MnMoIr6 (P-6m2) (1 + 1 superlattice) was studied in TM, where its magnetic moment equals 0.32 μB per atom. Within PBEsol+DMFT, FeCoPt₆ (Fm3̄m) (1/1 superlattice) is found to have a largest lasting moment of a d shell in the paramagnet of 2.913 μB and a largest instantaneous moment of a d shell of 3.067 μB. BeAlGaTe₄ (P1) (2/2 superlattice) was studied in BEEF-vdW, where its formation energy equals -0.37 eV per atom. Within DFT (PBEsol), TiVB₂ (Pmc2₁) (2/2 superlattice) is found to have a density of states within about 0.4 eV of the Fermi level of 0.425 states/eV per atom. Within optB88-vdW, TaMoC2 (P-6m2) (2 + 2 superlattice) is found to have a density of states within about 0.4 eV of the Fermi level of 0.487 states/eV per atom. ZnGa₂Se₂S₂ (Cmm2) (1/1 superlattice) was studied in PET-OMAD-S (machine-learned potential), where its volume equals 21.8 Å³ per atom. Within DFT (PBEsol), ordered MgZr₀.₅Ti₀.₅O₃ (R3) (1/1 superlattice) is found to have a formation energy of -3.12 eV per atom. Within HSE06 hybrid DFT, ordered CsAuTe₀.₅Se₀.₅ (C2/m) (2/2 superlattice) is found to have an electron effective mass of 0.40 electron masses. Ni4CuAu (P-3m1) (1 + 1 superlattice) was studied in DFT (PBEsol), where its density of states within about 0.4 eV of the Fermi level equals 1.332 states/eV per atom, its spin polarisation near the Fermi level equals -56.18 % and its largest spin moment on one atom equals 0.556 μB. Within DFT (PBEsol), LiNbO3-type MgTiO₃ is found to have a hole mass (harmonic mean over directions) of 1.851 m_e. Within r2SCAN meta-GGA, CaPb₂Te₃ (Immm) is found to have a formation energy of -0.97 eV per atom. Fe6SiGe (P-4m2) (2 + 2 superlattice) was studied in r2SCAN meta-GGA, where its density of states within about 0.4 eV of the Fermi level equals 0.448 states/eV per atom, its spin polarisation near the Fermi level equals -29.60 %, its shear modulus (Hill average) equals 85.49 GPa, its Young's modulus (Hill average) equals 220.0 GPa, its largest spin moment on one atom equals 2.767 μB and its orbital moment of the most magnetic element equals 0.062 μB. Pt₁₀CdIn (Cmmm) (2/2 superlattice) was studied in DFT (PBEsol), where its formation energy equals -0.18 eV per atom. TaNbGa (I4mm) was studied in HSE06 hybrid DFT, where its density of states within about 0.4 eV of the Fermi level equals 0.635 states/eV per atom. NbMoSe₄ (R3m) (2/2 superlattice) was studied in rev-vdW-DF2, where its density of states within about 0.4 eV of the Fermi level equals 0.403 states/eV per atom. Within mBEEF, ScIr₃B₂ (P6/mmm) (remark: doubtful: it includes the strain energy of another functional's geometry) is found to have a formation energy of -0.65 eV per atom. MgYCuP₂ (P3m1) was studied in vdW-DF2, where its hole mass (harmonic mean over directions) equals 0.284 m_e. Ca2ZrSiO6 (P4/mmm) (2 + 2 superlattice) was studied in DFT (PBEsol), where its formation energy equals -2.98 eV per atom. Within r2SCAN meta-GGA, Hf₄GaGe (P4/mbm) (2/2 superlattice) is found to have a formation energy of -0.60 eV per atom. Fe₂CoPdNi₄ (P4/mmm) (1/1 superlattice) was studied in DFT (PBEsol), where its volume equals 11.2 Å³ per atom. Within DFT-LDA, Cr2P (Fm-3m) is found to have a magnetic moment of 0.83 μB per atom. Ti3Sn (Pmmn) was studied in DFT (PBEsol), where its volume equals 17.3 Å³ per atom. An ultrathin sheet of In₂O (bilayer, 180° twist, In on top of In) was studied in r2SCAN+D4, where its work function equals 4.23 eV. Within r2SCAN meta-GGA, M-type LuTaO₄ is found to have a formation energy of -3.52 eV per atom.